## 4H-silicon carbide, complex of Si on the C site and the O interstitial (Si_C–O_i), 4H polytype, charge +2, C1 symmetry, atom: the defect's O, with 3 Si as neighbours
r2SCAN meta-GGA results
maximum eigenvalue of the atom's 3×3 on-site Hessian block (all other atoms frozen): 32.8 eV/Å²
on-site force constant along the intermediate principal axis (all other atoms fixed): 21.7 eV/Å²
smallest eigenvalue of the on-site force-constant matrix with all other atoms held fixed: 6.28 eV/Å²